crystal; space group; case; functional; nuclear quadrupole coupling constant (NQCC) of gallium-69 [MHz]; atomic spin population (Voronoi partitioning) [electrons]
wurtzite GaN; P63mc; Li on Ga's site next to interstitial Li, charge 0, spin 1/2, about Cs symmetry, nucleus: Ga with 4 N at 1.91 to 1.97 Å and 1 Li at 2.62 Å, 1.97 Å from the atom with the most spin, mean of 2 alike; PBEsol on HSE06 geometries; 14.2; 0.000
β-Ga2O3; C2/m; Be on Ga's site next to Zr on Ga's site, charge +1, spin 1/2, on the Ga site with 4 O at a mean 1.84 Å and the Ga site with 6 O at a mean 2.00 Å, about C1 symmetry, nucleus: Ga with 6 O at 1.91 to 2.11 Å, 2.11 Å from the atom with the most spin; r2SCAN on HSE06 geometries; 21.2; -0.007